With LDA, we obtain for Mn₂PBr in #160 a ⟨vF⟩ of 1.701 10⁵ m/s and a max. atomic spin moment ms of 3.285 μB.

Calculations on MoSiC₂ in #156 (biaxially strained by +2% in the (10-10) plane) with PBEsol yield a ⟨vF⟩ of 3.605 10⁵ m/s, an energy relative to the unstrained structure of 12.45 meV per atom and a ⟨σ∥⟩ (tension positive) of 8.533 GPa.

Calculations on simple cubic antimony with PBE yield a ⟨vF⟩ of 15.98 10⁵ m/s.

With PBE, we obtain for simple cubic bismuth in #221 (remark: doubtful) a ⟨vF⟩ of 16.38 10⁵ m/s.

With LDA (VWN), we obtain for TiS2 in P-3m1 (+2.4% biaxial strain in the (0001) plane, other dimensions held) a ⟨vF⟩ of 2.949 10⁵ m/s.

With PBE, we obtain for Ag (silver) in #229 a ⟨vF⟩ of 13.77 10⁵ m/s.

Calculations on HgIn in #187 with LDA (remark: doubtful) yield a ⟨vF⟩ of 12.82 10⁵ m/s.

With r2SCAN, we obtain for Zr₂Cd in #139 (remark: doubtful) a ⟨vF⟩ of 3.184 10⁵ m/s.

Calculations on Ru₃Ir in #25 (biaxially strained by +4.5% in the (001) plane) with PBEsol (remark: doubtful) yield a ⟨vF⟩ of 4.876 10⁵ m/s.

With PBE, we obtain for ZrN in P63/mmc (remark: doubtful) a ⟨vF⟩ of 4.602 10⁵ m/s.

With r2SCAN, we obtain for WSi₂ (tungsten disilicide) in #225 (remark: doubtful) a ⟨vF⟩ of 4.996 10⁵ m/s.

With AM05, we obtain for Cu3Au-type Pt₃Zn (uniaxially strained by +3% along [001], zero transverse strain) (remark: doubtful) a ⟨vF⟩ of 3.913 10⁵ m/s.

With PBE, we obtain for Ag₃Sn in #221 (remark: doubtful) a ⟨vF⟩ of 11.94 10⁵ m/s.

Calculations on HfN in P63/mmc with LDA (remark: doubtful) yield a ⟨vF⟩ of 5.020 10⁵ m/s.

With PBEsol, we obtain for CuAl2 in I4/mmm (remark: doubtful) a ⟨vF⟩ of 10.33 10⁵ m/s.

With rev-vdW-DF2, we obtain for TiSiTe2 in Pmm2 (remark: doubtful) a ⟨vF⟩ of 2.174 10⁵ m/s.

With r2SCAN, we obtain for VNbCB in #160 (in the VNbCN lattice) a ⟨vF⟩ of 4.039 10⁵ m/s.

Calculations on AuCu3-type lanthanum tristannide with PBEsol yield a ⟨vF⟩ of 6.225 10⁵ m/s.

Calculations on ZrSe₂ (zirconium diselenide) in #225 with LDA yield a ⟨vF⟩ of 3.272 10⁵ m/s, an elastic constant C11 of 173.4 GPa, an elastic constant C12 of 61.54 GPa and an elastic constant C44 of -13.68 GPa.

With PBEsol, we obtain for rocksalt cadmium selenide a ⟨vF⟩ of 4.272 10⁵ m/s.

With PBEsol, we obtain for InGaNSb in #156 (remark: doubtful) a ⟨vF⟩ of 4.415 10⁵ m/s.

Calculations on PdPtPI in P3m1 with PBE (remark: doubtful) yield a ⟨vF⟩ of 2.967 10⁵ m/s.

With PBEsol, we obtain for hcp La in P63/mmc (+0.8% biaxial strain in the (0001) plane) (remark: doubtful) a ⟨vF⟩ of 3.724 10⁵ m/s.

With LDA, we obtain for L11 PtCu in #166 (biaxially strained by +1% in the (0001) plane, cell otherwise fixed) a ⟨vF⟩ of 7.398 10⁵ m/s, an energy relative to the unstrained structure of 4.240 meV per atom and a ⟨σ∥⟩ (tension positive) of 5.540 GPa.

With PBEsol, we obtain for Pd₂GeSi in #99 a ⟨vF⟩ of 7.401 10⁵ m/s.

Calculations on PbTiCSn in Pmm2 with LDA (remark: doubtful) yield a ⟨vF⟩ of 4.066 10⁵ m/s.

With PBE, we obtain for B2 IrAl in #221 a ⟨vF⟩ of 4.362 10⁵ m/s, a Drude plasma energy ħω_p averaged over directions of 4.368 eV and a direction-averaged resistivity scaling figure of merit (ρ0λ) of 22.94 10⁻¹⁶ Ω m².

With LAK, we obtain for MoAg in #65 (uniaxially strained by +2% along [001], zero transverse strain) (remark: doubtful) a ⟨vF⟩ of 5.226 10⁵ m/s.

Calculations on α-hafnium with PBE (remark: doubtful) yield a ⟨vF⟩ of 3.648 10⁵ m/s.

With r2SCAN, we obtain for La₃Pb in #221 (remark: doubtful) a ⟨vF⟩ of 3.211 10⁵ m/s.

Calculations on Mn₂SeTe in #187 with AM05 yield a ⟨vF⟩ of 3.294 10⁵ m/s and a max. atomic spin moment ms of 3.813 μB.

Calculations on BaPdO₂ in #123 with PBEsol yield a ⟨vF⟩ of 2.745 10⁵ m/s, a Voigt–Reuss–Hill shear modulus of 59.76 GPa, a VRH Young's modulus of 152.7 GPa, an elastic constant C11 of 254.6 GPa, an elastic constant C12 of 102.0 GPa and an elastic constant C13 of 58.17 GPa.